Calculated properties

hexagonal Na3Bi (P63/mmc), neutral Na vacancy, 24-atom cell; r2SCAN0; calculated energy gap between occupied and unoccupied states: 0.000 eV
TiKPBr2 (P-6m2, no. 187); SevenNet-l3i5 (machine-learned potential); mean atomic volume: 29 Å³/atom
Ti4CN (I-4m2, no. 119); DFT (LDA); density of electronic states g(E) within roughly 0.2 eV on either side of the Fermi level: 0.532 states/eV per atom
epsilon-FeSi-type nickel monosilicide, Sb incorporated on the Si sublattice (SbSi), 1 in 16; DFT-PBEsol; energy of substitution: 2.4 eV